DFT-HSE06 predicts that CaBiCuS3 (space group P21/m) has a calculated band gap of 1.97 eV.

DFT-HSE06 predicts that C<sub>13</sub>H<sub>13</sub>NOS (space group Pc, No. 7) has a calculated band gap of 4.33 eV.

DFT-HSE06 predicts that CaPdB<sub>2</sub>O<sub>6</sub> (space group R-3, No. 148) has a calculated band gap of 3.43 eV.

DFT-HSE06 gives CaCN2 (space group P21/c) a calculated band gap of 5.41 eV.